- complexation equilibrium [La(C$_2$H$_3$O$_2$)(H$_2$O)$_8$]²⁺ + C$_2$H$_3$O$_2$⁻ ⇌ [La(C$_2$H$_3$O$_2$)$_2$(H$_2$O)$_5$]⁺ + 3 H$_2$O in water, ligand, in any protonation state: acetate: PBE0-D3(BJ)/SMD//B3LYP-D4 with no outer waters (remark: the same calculation in ωB97M-V/SMD missed its lab check; the method's mean absolute error on like measurements is 10.0 log units) log10 of the association constant at 25 °C 6.5
- the aqueous equilibrium [Cr(C2H8N2)(H2O)4]³⁺ + C2H8N2 ⇌ [Cr(C2H8N2)2(H2O)2]³⁺ + 2 H2O, ligand, in any protonation state: ethylenediamine: r2SCAN-D4/SMD//B3LYP-D4 with 12 explicit outer waters (remark: the same calculation in ωB97M-V/SMD missed its lab check; the method's mean absolute error on like measurements is 2.9 log units; a structure keeps a stray imaginary mode) log10 of the association constant at 25 °C 9.3